amorphous InGaZnO4 (cooled at 270 K/ps), O vacancy holding one H (charge 0; as H on metal; the missing O was bonded to 2 In, 1 Ga and 1 Zn; nearest metals Ga at 1.8 Å, Zn at 1.8 Å, In at 2.3 Å, In at 3.5 Å and In at 3.6 Å) / DFT (r2SCAN) (remark: not checked against measurements; a learned potential made the glass; this form is never the stable one in HSE06) / standard deviation of the full EPR spectrum due to In, Ga and H hyperfine splittings 477.3 mT / standard deviation σ of the entire In, Ga and H hyperfine pattern in ESR after removing the nucleus with the largest contribution 29.5 mT / PR_spin (fraction of cell, ≈170 atoms) 0.036